{"formula": "tetragonal Co2Pd2GeSi", "sg": "P4mm, No. 99", "xc": "DFT-PBEsol", "DOS within ~0.2 eV of E_F [states/eV per atom]": 1.249, "spin polarization P close to the Fermi level [%]": -66.24, "highest spin magnetic moment among all atomic sites [μ_B]": 0.845}
{"formula": "monoclinic Ru3Pt2Ag", "sg": "Cm, No. 8", "case": "+1% equibiaxial strain in (001), other strain components zero", "xc": "DFT-PBEsol", "DOS within ~0.2 eV of E_F [states/eV per atom]": 1.172, "E(ε) − E(0) [meV/atom]": 5.438, "average in-plane stress (tensile positive) [GPa]": 5.956}